First-principles data

HSEsol run on NbAlO4 [Pnc2], (010) slab, 6.9 Å thick layer finished: electron affinity χ = 4.44 eV
r2SCAN run on In3As2Sb [I-4m2], (100) slab, 6.6 Å thick layer finished: electron affinity χ = 4.39 eV
PBE run on ZrSiO4 [I-4m2], (100) surface, 7.4 Å film finished: electron affinity χ = 2.62 eV
HSE06 run on BAs [P6_3/mmc], 2D sheet, 1-layer slab finished: electron affinity χ = 4.02 eV
TPSS run on AlInCdO4 [R3m], (11-20) slab, 8.4 Å thick layer finished: electron affinity χ = 4.52 eV
LDA run on Bi2Sb4Te9 [Cm], 2D sheet, 2L finished: electron affinity χ = 4.46 eV
LDA run on ordered W0.5Mo0.5S1.5Se0.5 [Cm], 2D sheet, 2L (remark: doubtful) finished: electron affinity χ = 4.84 eV
HSE06@PBE run on Bi2O2Se [I4/mmm], (101) surface, 11.1 Å film finished: electron affinity χ = 2.99 eV
PBE+D3(BJ) run on ordered Al0.5Ga0.5N [P-4m2], (100) slab, 7.9 Å thick layer finished: electron affinity χ = 3.64 eV
rSCAN run on BiSb [R3m], (11-20) slab, 8.9 Å thick layer finished: electron affinity χ = 4.29 eV
LDA run on lonsdaleite (C), (0001) slab, 12.5 Å thick hydrogen-passivated film finished: electron affinity χ = 0.95 eV
PBE run on icosahedral boron arsenide (B6As), (10-11) slab, 9.7 Å thick layer finished: electron affinity χ = 5.21 eV
optB88-vdW run on BiSbTe3 [P2/m], 2D sheet, 1-layer slab finished: electron affinity χ = 4.31 eV
LDA run on SnTiS4 [Imma], (110) slab, 10.0 Å thick layer finished: electron affinity χ = 5.60 eV
PBEsol run on AlGaSe3 [Cc], (010) slab, 13.7 Å thick layer finished: electron affinity χ = 4.62 eV
HSE06@PBE run on CuPt-ordered GaAlAs2 [R3m], (11-20) surface, 10.1 Å film finished: electron affinity χ = 4.07 eV